Q: What does DFT-r2SCAN give for Ti2VAu in P4_2/mmc?
A: The formation energy is -0.32 eV per atom.

Q: What does r2SCAN+U give for Cu3Mn4O12 in Im-3?
A: The formation energy is -1.38 eV per atom.

Q: What does DFT-r2SCAN give for Nd2Ni2In in P4/mbm?
A: The formation energy is -0.44 eV per atom.

Q: What does r2SCAN+rVV10 give for MnAuInTe3 in Cmcm?
A: The formation energy is -0.31 eV per atom.